Simulation summary

* Sn2TiO4 in P42/mbc, +3% biaxial strain in the (001) plane: DFT-r2SCAN volume per atom 16 Å³/atom
* Y2PtZn in P4/mmm: SevenNet-l3i5 (machine-learned potential) lowest zone-center optical phonon frequency (negative if imaginary) 67.88 cm-1
* NiPtRhOs in Pmmm, +1.2% isotropic strain within the (010) plane: DFT-HSE06 calculated band-gap energy 0.0 eV
* ordered Cs2AuP0.5Sb0.5 in Amm2: DFT-r2SCAN CBM effective mass 0.47 m₀
* ordered AgAl0.25Ga0.75Se2 in C2: DFT-HSE06 volume per atom 25 Å³/atom
* ordered SrZr0.5Hf0.5O3 in Fm-3m, in the unit cell of Sr2ZrTiO6: HISS CBM effective mass 0.45 m₀
* hcp La: DFT-r2SCAN Debye temperature from elastic constants 130.5 K; vs experiment: La (dhcp, P63/mmc): Debye temperature 142 K
* MnSrBaSbO6 in F-43m: SevenNet-0 (machine-learned potential) volume per atom 14 Å³/atom
* C12H11Cl3CoN6 in P-1, external pressure of 2 GPa: r2SCAN+SOC total magnetic moment per atom 0.1 μB per atom
* RhNiAgCl6 in P-31m: M05-2X total magnetic moment per atom 0.2 μB per atom
* Zn4CdMgO6 in P3: WC calculated E_g^dir 0.837 eV
* TiWS4 in Cm: r2SCAN+D3(BJ) volume per atom 18 Å³/atom